Simulation summary

According to LAK on r²SCAN geometries, a Ga atom (neighbours O at 1.83, 1.87, 1.93, 2.03 and 2.09 Å; nearest metal Ga at 3.01 Å; 2.85 Å from the defect) at interstitial H (charge +1; as a hydroxyl; nearest metals Ga at 2.6 Å, Ga at 2.6 Å, In at 2.7 Å, Zn at 2.8 Å and Ga at 2.8 Å) in amorphous In-Ga-Zn oxide (In:Ga:Zn = 2:3:1) (remark: such values missed their lab check; a learned potential made the glass; includes a lasting rearrangement of the glass) has a quadrupole coupling C_Q of ⁷¹Ga of 15.6 MHz and a field-gradient asymmetry η of 0.76.